Simulation summary

Crystal  Space group  Theory  Result
La4SiSbSe2  P2/m, no. 10  r²SCAN+rVV10  principal EFG component Vzz at the Si site 0.30 ×10²¹ V/m²; electric field gradient asymmetry η at the silicon nucleus 0.66; principal EFG component Vzz at the Sb site 2.12 ×10²¹ V/m²; electric field gradient asymmetry η at the antimony nucleus 0.74; abs(CQ) for Sb 27.9 MHz; highest nuclear quadrupole resonance frequency of antimony 7.71 MHz
Li4FeVTe2O12  P1  r²SCAN+U  principal EFG component Vzz at the Fe site 3.09 ×10²¹ V/m²; electric field gradient asymmetry η at the iron nucleus 0.06; principal EFG component Vzz at the V site -2.53 ×10²¹ V/m²; electric field gradient asymmetry η at the vanadium nucleus 0.42; abs(CQ) for V 3.18 MHz; highest nuclear quadrupole resonance frequency of vanadium 0.668 MHz
CsCuMnBr6  P1, no. 1  r²SCAN+U+rVV10  principal EFG component Vzz at the Cs site 4.02 ×10²¹ V/m²; electric field gradient asymmetry η at the cesium nucleus 0.50; abs(CQ) for Cs 0.333 MHz; highest nuclear quadrupole resonance frequency of cesium 0.070 MHz; principal EFG component Vzz at the Cu site -11.3 ×10²¹ V/m²; electric field gradient asymmetry η at the copper nucleus 0.39
MgGaAlGe  R3m  DFT-r2SCAN  principal EFG component Vzz at the Ge site 0.31 ×10²¹ V/m²; electric field gradient asymmetry η at the germanium nucleus 0.00; abs(CQ) for Ge 1.46 MHz; highest nuclear quadrupole resonance frequency of germanium 0.243 MHz
KAgTeBr6  P312, no. 149  r²SCAN+rVV10  principal EFG component Vzz at the K site -0.21 ×10²¹ V/m²; electric field gradient asymmetry η at the potassium nucleus 0.02; abs(CQ) for K 0.300 MHz; highest nuclear quadrupole resonance frequency of potassium 0.150 MHz; principal EFG component Vzz at the Ag site 0.94 ×10²¹ V/m²; electric field gradient asymmetry η at the silver nucleus 0.01
TlAg2TeBr8  P2/m  r²SCAN+rVV10  principal EFG component Vzz at the Tl site -18.7 ×10²¹ V/m²; electric field gradient asymmetry η at the thallium nucleus 0.49; principal EFG component Vzz at the Ag site 2.76 ×10²¹ V/m²; electric field gradient asymmetry η at the silver nucleus 0.27; principal EFG component Vzz at the Te site 4.46 ×10²¹ V/m²; electric field gradient asymmetry η at the tellurium nucleus 0.70
ordered Rb0.5Li0.5LaTe2  Cmcm, no. 63  r²SCAN+rVV10  principal EFG component Vzz at the Rb site 1.46 ×10²¹ V/m²; electric field gradient asymmetry η at the rubidium nucleus 0.02; abs(CQ) for Rb 4.70 MHz; highest nuclear quadrupole resonance frequency of rubidium 2.35 MHz; principal EFG component Vzz at the Li site -0.05 ×10²¹ V/m²; electric field gradient asymmetry η at the lithium nucleus 0.33
C10H13NO3  P-1, no. 2  r²SCAN+rVV10  principal EFG component Vzz at the N site 4.57 ×10²¹ V/m²; electric field gradient asymmetry η at the nitrogen nucleus 0.52; abs(CQ) for N 2.26 MHz; highest nuclear quadrupole resonance frequency of nitrogen 1.99 MHz